First-principles data

* V$_3$HfCN$_3$ in I4mm, #107: PBEsol lowest optical phonon at the zone centre (negative if imaginary) 155.6 cm⁻¹
* hexagonal CrSi$_2$, (0001) biaxial strain, ε = -1%: r²SCAN lowest optical phonon at the zone centre (negative if imaginary) 211.6 cm⁻¹
* Sc2SSe2 in Immm: PET-OMat-S+D3(BJ) (machine-learned potential) lowest optical phonon at the zone centre (negative if imaginary) 102.9 cm⁻¹
* CaLa$_2$Te$_3$ in P-3m1, #164, +5.4% shear deformation between [0001] and [1-100]: PBEsol lowest optical phonon at the zone centre (negative if imaginary) 67.83 cm⁻¹
* La$_2$Cu$_2$Sn in Cmmm, #65: PET-OMat-S (machine-learned potential) lowest optical phonon at the zone centre (negative if imaginary) 62.78 cm⁻¹
* SnMgSe2 in P63mc: rVV10 lowest optical phonon at the zone centre (negative if imaginary) 20.32 cm⁻¹
* KLiCu$_2$Br$_4$ in I222, #23, ε_[010] = -0.5%, uniaxial: r²SCAN lowest optical phonon at the zone centre (negative if imaginary) 36.44 cm⁻¹
* TaRh2 in Cmcm: PBEsol lowest optical phonon at the zone centre (negative if imaginary) 93.57 cm⁻¹
* Ti3MoIr2 in Cmmm, +1% biaxial strain in the (001) plane: r²SCAN lowest optical phonon at the zone centre (negative if imaginary) 109.7 cm⁻¹
* ordered Mg$_{0.5}$Zn$_{0.5}$O in I4$_1$/amd, #141: rigid-ion Morse (force field) lowest optical phonon at the zone centre (negative if imaginary) 172.8 cm⁻¹
* Zr2Fe2Al in Immm: LDA lowest optical phonon at the zone centre (negative if imaginary) 147.9 cm⁻¹
* Sc2Ru2Al in Immm, on the lattice of Sc2Co2Al: MACE-MPA-0 (machine-learned potential) lowest optical phonon at the zone centre (negative if imaginary) 111.2 cm⁻¹
* Cd$_3$Zn$_2$S$_4$Se in R3m, #160, ε_[11-20] = -1.5%, uniaxial: MACE-MPA-0 (machine-learned potential) lowest optical phonon at the zone centre (negative if imaginary) 23.69 cm⁻¹
* Y2CoPdC in P4/mmm: PBEsol lowest optical phonon at the zone centre (negative if imaginary) 39.03 cm⁻¹, resistivity from phonons at 300 K (in the basal plane) 20.93 μΩ cm, resistivity from phonons at 300 K (along c) 7.644 μΩ cm, electron-phonon coupling constant λ 0.285, electrons' mean free path at 300 K 11.50 nm
* ordered Cd$_{0.6}$Hg$_{0.4}$Te in R3m, #160: r²SCAN lowest optical phonon at the zone centre (negative if imaginary) 16.67 cm⁻¹
* Y$_3$SbSe$_2$ in Immm, #71: PBEsol lowest optical phonon at the zone centre (negative if imaginary) 64.63 cm⁻¹
* CdGaAlSSe$_3$ in P1, #1, (001) biaxial strain, ε = +1%: SevenNet-0 (machine-learned potential) lowest optical phonon at the zone centre (negative if imaginary) 60.35 cm⁻¹
* ordered Sr$_{0.25}$Ca$_{0.75}$S in R-3m, #166: PBEsol lowest optical phonon at the zone centre (negative if imaginary) 87.09 cm⁻¹, mean electronic relative permittivity 5.130, long-wavelength refractive index (mean over directions) 2.265, birefringence (extraordinary less ordinary index) 0.002
* YCuSnSe$_2$S in Cc, #9, (100) biaxial strain, ε = -1.2%: PBEsol lowest optical phonon at the zone centre (negative if imaginary) 33.92 cm⁻¹, mean electronic relative permittivity 12.21, long-wavelength refractive index (mean over directions) 3.495
* CaIrRuSi$_2$ in I-4m2, #119: PBEsol lowest optical phonon at the zone centre (negative if imaginary) 161.3 cm⁻¹
* MgPt$_5$ in Cmmm, #65, +1.5% strain along the [100] axis, no transverse cell relaxation: r²SCAN lowest optical phonon at the zone centre (negative if imaginary) 85.00 cm⁻¹
* BaIn$_2$Ga$_2$ in I4/mmm, #139, (110) biaxial strain, ε = +1.2%: r²SCAN lowest optical phonon at the zone centre (negative if imaginary) 45.86 cm⁻¹
* ordered In$_{0.4}$Al$_{0.6}$As in I-4m2, #119: r²SCAN lowest optical phonon at the zone centre (negative if imaginary) 50.68 cm⁻¹, mean lattice thermal conductivity at 300 K 21.21 W/(m K), lattice thermal conductivity across the c axis at 300 K 25.21 W/(m K), mean lattice thermal conductivity at 300 K with a single isotope of each element 21.24 W/(m K)
* Rb$_2$Cu$_2$HfS$_4$ in C222, #21, ε_[001] = -1.5%, uniaxial: PBEsol lowest optical phonon at the zone centre (negative if imaginary) 52.49 cm⁻¹
* La$_2$AgSi in Fm-3m, #225: LDA lowest optical phonon at the zone centre (negative if imaginary) 75.00 cm⁻¹
* In$_3$AlAs$_2$Sb$_2$ in Pmm2, #25, ε_[010] = +3%, uniaxial: r²SCAN lowest optical phonon at the zone centre (negative if imaginary) 38.69 cm⁻¹
* ordered Mg$_{0.5}$Hg$_{0.5}$Te in I-42d, #122, pressure: 3 GPa: r²SCAN lowest optical phonon at the zone centre (negative if imaginary) 16.81 cm⁻¹, mean electronic relative permittivity 7.532, long-wavelength refractive index (mean over directions) 2.744
* WMoPt2 in Pmmm: PBEsol lowest optical phonon at the zone centre (negative if imaginary) 99.89 cm⁻¹, electron-phonon coupling constant λ 0.612, electrons' mean free path at 300 K 4.432 nm
* Pd3Si2 in R-3m: PBEsol lowest optical phonon at the zone centre (negative if imaginary) 64.35 cm⁻¹
* ordered In$_{0.75}$Ga$_{0.25}$As in Pmm2, #25: LDA lowest optical phonon at the zone centre (negative if imaginary) 47.92 cm⁻¹
* KICl in Cm, #8: HISS lowest optical phonon at the zone centre (negative if imaginary) 11.70 cm⁻¹
* Ta2VN3 in P-62c: PET-OMat-S (machine-learned potential) lowest optical phonon at the zone centre (negative if imaginary) 152.5 cm⁻¹